* Si migration along the Si⁰-Si²⁺-O path at the Si(110)/SiO₂ interface (model H, entry 9, Si-Si bond length 2.36 Å, Si-O-Si bond angle 122°): HSE06 defect formation energy E_form, taking the atom in crystalline silicon as the reference 2.82 eV, ΔE of the hop -0.260 eV, activation energy for migration 0.39 eV
* Ge jump between two O neighbors of Si⁴⁺ around site 9 in oxygen-deficient amorphous SiO₂ (one O vacancy, Si-O-Si = 118° and 126°): r²SCAN (CP2K, relaxed, arrangements: 3) defect formation energy E_form, taking the atom in crystalline silicon as the reference 6.33 eV
* boron diffusion step along Si⁰–Si¹⁺–O in SiO₂/Si(001) interface model A (entry 29, d(Si–Si) = 2.37 Å, ∠Si–O–Si = 141°) at strain ε = -1.2%: r²SCAN (VASP, relaxed, arrangements: 8, mesh: 4) defect formation energy E_form, taking the atom in crystalline silicon as the reference 2.80 eV
* S migration along O–Si⁴⁺–S (path ending at S substituting for O) in amorphous SiO₂ (model A, site 144, Si–O–Si angles 174° and 131°): HSE06 defect formation energy E_form, taking the atom in crystalline silicon as the reference 2.41 eV, ΔE of the hop -2.36 eV, activation energy for migration 0.11 eV
* O hopping along O-Si⁴⁺-O in amorphous SiO2, model E (around 1: Si-O-Si 112° and 160°): HSE06 defect formation energy E_form, taking the atom in crystalline silicon as the reference 4.86 eV, ΔE of the hop -0.260 eV, activation energy for migration 2.46 eV
* P migration along the Si⁰-Si³⁺-O path at a rough Si(001)/SiO₂ interface (entry 2, Si-Si bond length 2.27 Å, Si-O-Si angle 124°): HSE06 (VASP, on relaxed structures, arrangements: 3) defect formation energy E_form, taking the atom in crystalline silicon as the reference 2.96 eV